| Compound | Symmetry | Theory | Remark | net magnetization [μB per atom] |
|---|---|---|---|---|
| inverse spinel Zn2SnO4 | No. 74 | r²SCAN | - | 0.00 |
| Ba2PdGa | No. 160 | rev-vdW-DF2 | - | 0.00 |
| Ba3Sr3Sb2N2 | No. 194 | r²SCAN | - | 0.00 |
| Pr2TeS | No. 160 | r2SCAN+rVV10 | 4f moments left out | 0.00 |
| Mo2CrB2 | P4/mbm | r²SCAN | - | 0.00 |
| Ni3As2 | No. 72 | r²SCAN | - | 0.00 |
| Mg2GeO4 | Imma | r²SCAN | - | 0.00 |
| Pb4La2O7 | P-1 | r2SCAN+rVV10 | - | 0.00 |
| Zn2AsN3 | Cmc21 | r²SCAN | - | 0.00 |
| Zn2SiS4 | I-4 | r²SCAN | - | 0.00 |
| Ca2Sc2Sn2O | No. 139 | r²SCAN | - | 0.00 |
| orthorhombic LaGaO3 | No. 62 | r2SCAN+rVV10 | - | 0.00 |
| AlB2 | No. 191 | GGA-PBEsol | - | 0.00 |
| SnTeS | No. 14 | r2SCAN+rVV10 | - | 0.00 |
| LaBi3Te6 | P21/m | r2SCAN+rVV10 | - | 0.00 |
| CuHg2BS4 | No. 82 | r2SCAN+rVV10 | - | 0.00 |